Calculated properties

Ga2AlSb3 [I-4m2] by MACE-MPA-0 (machine-learned potential) (remark: without LO-TO splitting) => highest-frequency Γ mode without LO–TO splitting 289 cm⁻¹
RbNaO8Br2 [R3m] by PBE+D3(BJ) => crystallographic density Dx 2.578 g/cm^3, nearest-neighbor distance averaged over all atoms 1.840 Å, a-axis lattice constant 5.729 Å, lattice constant c 26.94 Å, ⟨d⟩ from the Br site to its 4 NNs 1.659 Å
Rh₃Cu [Pmmm] by PBEsol => atomic volume 13.1 Å3/atom
PbP, 2D slab by PBEsol => calculated direct gap Eg,dir 0.576 eV
Na₂PtH₄ [I4/mmm] by LDA => directionally averaged hole effective mass (harmonic mean) 1.885 m_0
FeCo₅Pd₂ [P3m1] by EAM (force field) => lowest Γ-point phonon frequency excluding acoustic modes (imaginary reported as negative) 42.60 cm⁻¹
HfTi₂VO₈ [Cmmm], -1.6% equibiaxial strain in (010) by PBE => largest local spin magnetic moment μ_spin 0.817 Bohr magnetons
Zn5S2Se2Te [R3m] by MS2 => calculated energy band gap 0.66 eV